First-principles data

[vdW-DF] Ru2P (Fm-3m), (111) surface, 6.3 Å film (remark: doubtful: it includes the strain energy of another functional's geometry): surface formation energy = 1.62 J m⁻²
[RPBE] Os2P2NCl (Pc), (010) surface, 16.8 Å film (remark: doubtful: it includes the strain energy of another functional's geometry): surface formation energy = -0.09 J m⁻²